crystal, system, method, remark, surface-normal component of the infrared intensity per cell [km/mol]
α-cristobalite SiO2(101) with 4.9 single silanols per nm², "band of the antisymmetric N-C stretch of CH2 bonded to C and N (mixed with the skeletal bend at CH2 bonded to two C; one mode per cell) at the reacting site after the step O-H* + SiMe3(NC4H8) → O-SiMe2(NC4H8)* + CH4, 1.6 nm² cell", rev-vdW-DF2, not checked against measurements; the product may have lower forms, 35